{"compound": "glassy InGaZnO₄", "system": "O atom (bonded to 1 In, 1 Ga and 1 Zn; 2.80 Å from the defect) at an O vacancy holding one H (charge -1; as H on metal; the missing O was bonded to 1 In, 1 Ga and 1 Zn; nearest metals Ga at 1.4 Å, In at 1.7 Å, Zn at 2.2 Å, Zn at 3.3 Å and In at 3.5 Å)", "method": "HSE06 on r²SCAN geometries", "remark": "such values missed their lab check; a learned potential made the glass; metals trap two of the electrons, and in HSE06 such forms are almost never as stable as charge +1", "¹⁷O QCC (C_Q) [MHz]": 5.09}